Computed values

Ba₃GeS₄ (space group P4/mmm), on the lattice of Ba3SnS4 by mBJ → calculated smallest direct gap 1.800 eV
S (sulphur) (space group P2₁/c), -3.6% biaxial strain in the (100) plane, other dimensions held by HSE06+D3(BJ) → calculated smallest direct gap 3.291 eV